1. Ta-Ir-Zn compound TaIrZn2 [F-43m, No. 216], (110) surface plane, 8.7 Å film: r2SCAN+SOC γ_surf 2.00 J/m2
2. Y2GeO5 [C2/c], P substituting for Ge, 1 in 4: r2SCAN lattice parameter a 14.73 Å, unit-cell parameter b 6.852 Å, length of lattice vector c 10.57 Å, mean dopant-site bond length (CN = 4) 1.547 Å, relative change in volume per atom 0.288 %